Computed values

Q: What does HSE06 ΔSCF on r²SCAN+rVV10 geometries give for a C atom (in C7H6O; bonded to H and 2 C; one of 5 alike) of reacted benzaldehyde (turned into C8H9O (with CH3 from the slab, on Si)) on (101) surface of α-cristobalite SiO2 bearing 2.4 trimethylsiloxy and 2.4 OH groups per square nanometer (adsorbed at a surface density of 0.61 × 10¹⁴ per cm²) (remark: not checked against measurements; one of several forms of this termination; other products may be lower)?
A: The core-level C 1s binding-energy shift (relative to C bonded to H and 2 C in gaseous benzaldehyde, 1.39 and 1.39 Å from its heavy neighbours) is -1.66 eV.